DFT results

| formula | symmetry | system | method | remark | result |
|---|---|---|---|---|---|
| β-Ga2O3 | C2/m | Be on Ga's site, tetrahedral Ga site, charge +1, no free-carrier scattering, 1e20 defects/cm³, averaged over directions | HSE06 (partly with r²SCAN force constants) + T-matrix and Boltzmann transport | the same calculation in r2SCAN missed its lab check on dopants that give free carriers | lattice thermal conductivity at 300 K (with only the defect's mass change) 15.6 W/(m K) |
| bixbyite diindium trioxide | Ia3̄ | B substitutional on In, C2-symmetric In site, q = +3, 1 unpaired electron(s), off-centre B, no free-carrier scattering, 1×10²⁰ cm⁻³ | r²SCAN + T-matrix and Boltzmann transport | this method missed its lab check on dopants that give free carriers; the defect's scattering is probably a little low; leaves out scattering by the defect's spin or reorientation | lattice thermal conductivity at 300 K (free paths limited by boundaries to 20 nm) 3.05 W/(m K); lattice thermal conductivity at 300 K (free paths limited by boundaries to 100 nm) 4.63 W/(m K); lattice thermal conductivity at 300 K (free paths limited by boundaries to 1000 nm) 7.50 W/(m K) |
| beta-trisilicon tetranitride | - | C substitutional on N, 2c N site (threefold axis), q = +1, C off-site, no free-carrier scattering, 1×10²⁰ cm⁻³, direction-averaged | HSE06 (partly with r²SCAN force constants) + T-matrix and Boltzmann transport | the same calculation in r2SCAN missed its lab check on dopants that give free carriers; this method makes the pure crystal's conductivity far too high | lattice thermal conductivity at 300 K (with only the defect's mass change) 203 W/(m K) |
| baddeleyite (zirconium(IV) oxide) | - | Si substitutional on Zr, neutral, Si relaxed off-center, defect concentration 1 × 10²⁰ cm⁻³, directionally averaged | r²SCAN + T-matrix and Boltzmann transport | this method missed its lab check; the host's anharmonic force constants fit less well than usual | lattice thermal conductivity at 300 K (with only the defect's mass change) 10.5 W/(m K); lattice thermal conductivity at 300 K (with only the defect's force-constant change) 8.38 W/(m K) |